Computed values

With r2SCAN+rVV10 with HSE06 band edges, we obtain for F-43m BAs(111)B on P63/mmc BN(0001) a VBO (BAs relative to BN) of 1.32 eV and a CBO (BAs relative to BN) of -2.44 eV.